First-principles data

Task: estimate the HSE06 hybrid DFT result for Ba2MgAgAl4 (C2/m, #12) (-0.8% [010] uniaxial strain).
Answer: calculated E_gap 0.00 eV